Calculated properties

hcp argon in P63/mmc, at 4 GPa | HSE06+D3 | electron band mass: 0.48 m_0 [expt.: Ar (solid, Fm-3m) at ambient pressure: electron mass = 0.5 m_e (from Wannier series of Xe impurity, impurity exciton spectra)]
Pb2ScBiO6 in Fm-3m, on the lattice of Ba2ScBiO6 | LAK | electron band mass: 0.48 m_0
CaPdO3 in P63/mmc, at 12 GPa | r2SCAN-L | electron band mass: 0.83 m_0
W4SeTe7 in P3m1 | rev-vdW-DF2 (remark: doubtful) | electron band mass: 0.52 m_0
Sr4Sn3O10 in I4/mmm, +1.6% biaxial strain in the (100) plane | r2SCAN meta-GGA | electron band mass: 0.31 m_0
C16H4Cl4N4 in P-1, at 0.5 GPa | r2SCAN+D3(BJ) | electron band mass: 2.72 m_0
cadmium(II) carbonate in R-3c, on the lattice of ZnCO3 | vdW-DF2 | electron band mass: 0.65 m_0
Pb3O4 in Pbam, at 6 GPa | r2SCAN meta-GGA | electron band mass: 0.54 m_0
thiourea phase V (thiocarbamide) | r2SCAN meta-GGA | electron band mass: 1.41 m_0
PbSiOSe2 in P212121 | r2SCAN meta-GGA | electron band mass: 0.54 m_0
silicon(IV) selenide in P-3m1, +2.25% biaxial strain in the (0001) plane | HSE06+D3 | electron band mass: 0.33 m_0
C2H6N10S2 in P-1 | r2SCAN meta-GGA | electron band mass: 2.69 m_0
monoclinic benzene (C6H6) in P21/c, +3% biaxial strain in the (001) plane, other dimensions held | mTASK (remark: doubtful) | electron band mass: 2.51 m_0
Au2MoO4 in Fd-3m | HSE06 hybrid DFT | electron band mass: 1.30 m_0
ordered K0.5Na0.5SrCl3 in R3, -2.4% biaxial strain in the (10-10) plane | DFT (PBEsol) | electron band mass: 0.43 m_0
ordered Mg0.5Cd0.25Zn0.25S in P3m1, -1.2% biaxial strain in the (0001) plane | TASK | electron band mass: 0.32 m_0
AgGaP2SeS5 in P1 | r2SCAN meta-GGA | electron band mass: 0.37 m_0
Na2TeO4 in Cmcm | DFT (PBEsol) | electron band mass: 0.51 m_0
GeSiO3 in P2/c | r2SCAN meta-GGA | electron band mass: 1.50 m_0
TiBr2I2 in Cmmm | r2SCAN+D3(BJ) (remark: doubtful) | electron band mass: 0.59 m_0
Mg2Y2O5 in P63/mmc, on the lattice of Mg2Sc2O5 | vdW-DF2 | electron band mass: 0.57 m_0
AgAlSe2 in Pna21 | DFT (PBEsol) | electron band mass: 0.12 m_0
CsAg2TlSe2 in P-3m1 | HSE06 hybrid DFT | electron band mass: 0.12 m_0
C28H30O2S2 in P-1 | DFT-LDA | electron band mass: 2.38 m_0